Simulation summary

compound & space group & system & functional & remark & result \\
\hline
HfWO$_{4}$ & Pc, No. 7 & +1% equibiaxial strain in (001) & MACE-MPA-0 (machine-learned potential) & - & volume 11.8 Å³/atom \\
IrCoNi$_{2}$Si$_{4}$ & Pm, No. 6 & - & PET-OMat-S (machine-learned potential) & without LO-TO splitting & highest zone-center phonon 439 cm-1 \\